DFT results

Sc5Si3/F-terminated diamond(111) interface by r²SCAN => interface energy -4.39 J/m²
Pm-3m LaCd(111) on C2/c Nb2O5(100) by r2SCAN+rVV10 (remark: this method failed a lab check: work of separation) => work of separation 1.96 J/m²
Ga4GeO8(20-1) on MgB4(100) by r2SCAN+rVV10 => work of separation 0.91 J/m², shortest distance across 1.97 Å, interface dipole 1.25 eV
Rh(001)/ZnO(10−10) (wurtzite type) interface by r2SCAN+rVV10 (remark: this method failed a lab check: a work of adhesion's change between two substrates) => work of separation 2.24 J/m², work of adhesion (at most twice the metal's surface energy) 2.24 J/m², contact angle 106 degrees
Pt in place of Ti at the interface of C49-TiSi2(010) on Si(001), 0.84×10¹⁴ per cm² by r²SCAN (remark: another sort of site lies lower; the contact is strongly strained; an idealized interface; this method failed its lab check) => segregation energy (from the interior of C49-TiSi2) -2.57 eV
Pna21 CdP2(100) on P42/nmc ZrO2(100) by r2SCAN+rVV10 => work of separation 0.94 J/m², shortest distance across 2.20 Å, interface dipole 0.68 eV
Al2O3 with a crystalline VN metal gate, with 2 O/nm² at the interface by r²SCAN (remark: a learned potential made the glass) => work function of the parted electrode 4.752 eV, unrelaxed work of separation 2.210 J/m²
Ca4Sb2O(001)/BaS(100) interface by r2SCAN+rVV10 with HSE06 band edges => valence offset (film less substrate) 2.65 eV, conduction offset (film less substrate) 0.95 eV
a-SiO2/mostly crystalline HfO2 interface with a 75/25 Y/Nb mixed-oxide layer by r2SCAN with HSE06's opening (remark: a learned potential made the glass) => calculated slab gap 4.498 eV
Fm-3m LaTe(100) on Fm-3m ScN(100) by r2SCAN+rVV10 with HSE06 band edges (remark: this method failed a lab check: a barrier's change between two metals on one substrate) => electron barrier -0.17 eV, hole barrier 1.09 eV
TbZn(110) on Bi2Se3(0001) by r2SCAN+rVV10 (remark: this method failed a lab check: work of separation) => work of separation 2.01 J/m²
NbS/ZnO(000-1) interface by r2SCAN with HSE06 band edges (remark: this method failed its lab check) => electron barrier 0.47 eV, hole barrier 2.03 eV